DFT results

[HSE06 on r²SCAN geometries] InGaZnO4 in the amorphous phase, Ga atom (bonded to 4 O; 3.55 Å from the defect) at interstitial H (charge +1; as a hydroxyl; nearest metals In at 2.6 Å, In at 2.7 Å, Ga at 3.0 Å, Ga at 3.0 Å and Zn at 3.4 Å) (remark: such values missed their lab check; a learned potential made the glass): C_Q (e²qQ/h) of ⁷¹Ga = -9.1 MHz